HfZr₄C₂N₃ in Cm, -0.8% biaxial strain in the (001) plane
functional: PET-MAD-S 1.6 (machine-learned potential)
energy relative to the unstrained cell: 2.386 meV/atom
mean in-plane stress, positive in tension: -3.900 GPa